First-principles data

Q: What does r2SCAN give for H segregated at the Σ9 (221)[11̄0] symmetric tilt grain boundary in fcc Ir (area per solute atom of 0.89 nm²) (remark: not checked against measurements)?
A: The E_seg^FS of an interstitial solute from bulk Ir, solute kept at its as-cleaved position (negative = bound) is -1.66 eV.